MnBr₂ in No. 164
functional: PBE
remark: in its own antiferromagnetic order
magnetization M: 0.00 Bohr magnetons per atom

D022 VNi₃ in No. 139
functional: BEEF-vdW
magnetization M: 0.00 Bohr magnetons per atom